Crystal  Symmetry  Functional  InGa<sub>2</sub>AlSb<sub>4</sub>–InGa<sub>2</sub>AlAs<sub>4</sub> mixing energy (Amm2 endmembers as reference) [meV per atom]
orthorhombic InGa<sub>2</sub>AlSb<sub>2</sub>As<sub>2</sub>  Amm2, orthorhombic  DFT-LDA  29.11